{"compound": "Nb6Cr", "space_group": "C2/m", "system": "+2% biaxial strain in the (010) plane", "method": "DFT (r2SCAN)", "longest Nb bond length in the first coordination shell [Å]": 3.470, "lattice strain Δd/d_0 of the (010) planes [%]": -2.325}
{"compound": "Ti2PtSiGe", "space_group": "I4/m", "method": "hybrid DFT (HSE06)", "remark": "doubtful: it includes the strain energy of another functional's geometry", "ΔE_f [eV/atom]": -0.86}